DFT results

Crystal & Symmetry & Case & Theory & Energy relative to the unstrained cell [meV/atom] & Mean in-plane stress, positive in tension [GPa] \\
\hline
GeSiN2O & Cm, no. 8 & -1.5% biaxial strain parallel to (001), zero out-of-plane strain & PBE+D3(BJ) & 5.577 & -4.338 \\
HfZr3CN3 & R3m & +2.4% biaxial strain in the (0001) plane & PET-MAD-S 1.6 (machine-learned potential) & 17.46 & 9.384 \\